First-principles data

formula & system & method & remark & result \\
\hline
Al(N(CH3)2)(Me-amd) adsorbed on Al-terminated Ni2Al3(10-11) & Me-amd: N,N'-dimethylacetamidinate & rev-vdW-DF2 & - & ΔWF on adsorption, 1.93 nm² per adsorbate -0.24 eV; highest adsorbate normal-mode frequency (harmonic approximation) 3002 cm^-1 \\
Ti(N(CH3)2)2Cl2 adsorbed on Al-terminated Al3Ti(110) precovered with 7.1 CH3 per nm² & 1.4 nm² cell & rev-vdW-DF2 & an adsorbed state may be short-lived; the layer has a lower arrangement that the search missed; the layer is metastable & adsorption-induced work function shift Δφ 0.17 eV; highest adsorbate normal-mode frequency (harmonic approximation) 3031 cm^-1 \\